compound  space group  case  method  remark  maximum spin magnetic moment on a single atom [Bohr magnetons]
NbGaF6  P312  Ga(i)×, 24-atom supercell  HSE06  doubtful: differences from other cells or methods may come from unequal k-meshes, smearings or other settings  0.279